Computed values

Formula, Space group, System, measured, Functional, Remark, Result
Ge3N8Si3, #166, -, -, PET-OMat-S (machine-learned potential), without LO-TO splitting, top zone-centre optical mode 854 cm^-1
AlGaN2, #156, -, -, PET-OMAD-S+D3(BJ) (machine-learned potential), -, energy per atom referenced to the Cm-ordered phase with 56% unlike pairs 2.830 meV atom⁻¹
In2Se4Zn, #39, -1.2% biaxial strain in the (001) plane, unstrained In2Se4Zn (tetragonal): density 5.36 g/cm³ (experimental density), DFT-PBEsol, -, unit cell dimension a 7.938 Å; lattice constant b 7.946 Å; unit cell dimension c 11.62 Å; mass per unit volume 5.537 g/cm3; mean distance to the closest neighbouring atom 2.513 Å; minimum first-shell distance around Se 2.438 Å
Cd5S4Se, R3m, -, -, DFT-PBE, -, formation enthalpy -0.65 eV/atom
Ir2Ni, #164, -, -, DFT-PBEsol, -, volume 13.0 Å³/atom
Cl3Cs2I3Pb2, #47, -, -, PET-OMAD-S+D3(BJ) (machine-learned potential), without LO-TO splitting, top zone-centre optical mode 159 cm^-1
Al2O6SrZr, #155, -, -, DFT-PBE, doubtful, direction-averaged hole mass mh (harmonic mean) 1.931 mₑ
Ge3Mg4N8Si, #1, -, -, DFT-PBEsol, doubtful, direction-averaged hole mass mh (harmonic mean) 2.019 mₑ
CeMg2Si2-type As2BaPd2, -, -, -, PW91, doubtful: it includes the strain energy of another functional's geometry, formation enthalpy -0.73 eV/atom
In3GaAs4, P-43m, -, -, PET-OMat-S (machine-learned potential), -, Hill shear modulus 26.91 GPa; Hill-averaged Young's modulus 68.65 GPa; single-crystal elastic constant C11 74.92 GPa; single-crystal elastic constant C12 38.92 GPa; single-crystal elastic constant C44 35.24 GPa; Poisson's ratio (Hill) 0.275
LaLi3, #123, -, -, PET-OMAD-S (machine-learned potential), doubtful: the cell is unstable against strain in DFT, "single-crystal elastic constant C44 85.78 GPa; Poisson's ratio (Hill) 0.011; longitudinal sound velocity vl (polycrystalline) 7.798 km/s; speed of sound (shear waves, polycrystal) 5.484 km/s; Debye temperature from elastic wave velocities 591.6 K"
hexagonal diamond Si, #194, -, Si (Fd-3m): transverse speed of sound 5.33 km/s; Si (phase not stated): Debye temperature 645 K (low temperature limit), modified Tersoff (force field), -, "speed of sound (shear waves, polycrystal) 5.282 km/s; Debye temperature from elastic wave velocities 641.8 K"